First-principles data

Compound & Case & Theory & Remark & Result \\
\hline
isolated slab with 6 metal-atom layers built from bulk ferroelectric Pca21 Hf₀.₅Zr₀.₅O₂ in the (100) orientation & polar axis c, Hf and Zr in alternate planes, 1×2 cell, bare, doped with 1 La for Hf and 1 interstitial H per 51 Å² cell, dopants in the middle layers & r2SCAN+rVV10 & not checked against measurements & mean effective coordination number of La 6.8; mean bond length of La 2.396 Å; mean Bader charge of La 2.16 e; shortest distance from La to H 2.64 Å; mean change in the bond vectors far from the dopants 0.07 Å \\
amorphous indium gallium zinc oxide with an atomic ratio of In:Ga:Zn = 4:2:3 & In atom (bonded to 5 O at 2.10 to 2.27 Å), defect-free, quenched sample 1 & LAK on r2SCAN geometries & such values missed their lab check, which had only other elements; a learned potential made the glass & quadrupole coupling C_Q of ¹¹⁵In -155 MHz \\